Computed values

According to PET-OMat-S (machine-learned potential), Ga2AlAs3 (space group Cmc21) has a wavenumber of the lowest-lying optical phonon at the Brillouin zone centre (negative if imaginary) of 59.03 1/cm, an average lattice thermal conductivity at room temperature of 25.19 W m-1 K-1 and a directionally averaged lattice thermal conductivity at room temperature without isotope scattering of 25.52 W m-1 K-1.
At the SevenNet-0 (machine-learned potential) level, Li3NbSe2Te2 (space group Cmm2) shows a wavenumber of the lowest-lying optical phonon at the Brillouin zone centre (negative if imaginary) of 44.76 1/cm.
According to DFT-PBEsol, Ba2CdB2O6 (space group C2/m) (+1% uniaxial strain along [010]) has a wavenumber of the lowest-lying optical phonon at the Brillouin zone centre (negative if imaginary) of 85.35 1/cm, a mean clamped-ion dielectric constant of 3.671 and a directionally averaged long-wavelength refractive index of 1.916.
At the DFT-PBEsol level, HfWTi2Si4 (space group Pmm2) shows a wavenumber of the lowest-lying optical phonon at the Brillouin zone centre (negative if imaginary) of 69.11 1/cm.
At the HSE06+D3(BJ) level, LaH2I (space group R-3m) ([11-20]–[1-100] shear strain: +3%) shows a wavenumber of the lowest-lying optical phonon at the Brillouin zone centre (negative if imaginary) of 38.70 1/cm.
According to SevenNet-0 (machine-learned potential), In3AsS2 (space group Immm) has a wavenumber of the lowest-lying optical phonon at the Brillouin zone centre (negative if imaginary) of -65.74 1/cm.
At the DFT-PBEsol level, Mg2PdO4 (space group Cmmm) shows a wavenumber of the lowest-lying optical phonon at the Brillouin zone centre (negative if imaginary) of 167.4 1/cm, a mean clamped-ion dielectric constant of 4.839 and a directionally averaged long-wavelength refractive index of 2.200.
According to SevenNet-l3i5 (machine-learned potential), NbRuMo4 (space group Cmm2) has a wavenumber of the lowest-lying optical phonon at the Brillouin zone centre (negative if imaginary) of 30.05 1/cm.
At the DFT-r2SCAN level, InAl2BSb4 (space group Amm2) (remark: metallic, and in good metals electrons carry most of the heat; the lattice part leaves out scattering by electrons, so may be too high) shows a wavenumber of the lowest-lying optical phonon at the Brillouin zone centre (negative if imaginary) of 31.42 1/cm, an average lattice thermal conductivity at room temperature of 12.90 W m-1 K-1 and a directionally averaged lattice thermal conductivity at room temperature without isotope scattering of 13.13 W m-1 K-1.
At the DFT (LDA) level, Bi2Te3-type In2Te3 (+2.4% axial strain in the [0001] direction) shows a wavenumber of the lowest-lying optical phonon at the Brillouin zone centre (negative if imaginary) of 23.15 1/cm.
According to DFT-PBEsol, stannite Cu2CdSiTe4 (-2% axial strain in the [100] direction) has a wavenumber of the lowest-lying optical phonon at the Brillouin zone centre (negative if imaginary) of 40.73 1/cm.
At the DFT-PBEsol level, RbCuTe (space group P-6m2) shows a wavenumber of the lowest-lying optical phonon at the Brillouin zone centre (negative if imaginary) of 68.02 1/cm.
At the DFT-PBEsol level, RbTlInNbTe4 (space group I222) shows a wavenumber of the lowest-lying optical phonon at the Brillouin zone centre (negative if imaginary) of 17.40 1/cm.
At the HISS level, Sr2Au3Ge (space group R-3m) shows a wavenumber of the lowest-lying optical phonon at the Brillouin zone centre (negative if imaginary) of 31.26 1/cm.
According to DFT-r2SCAN, MgAgZn2Se4 (space group I-42m) has a wavenumber of the lowest-lying optical phonon at the Brillouin zone centre (negative if imaginary) of 52.53 1/cm.
At the optPBE-vdW level, GeO (space group Imm2) (at p = 1 GPa) shows a wavenumber of the lowest-lying optical phonon at the Brillouin zone centre (negative if imaginary) of 122.8 1/cm.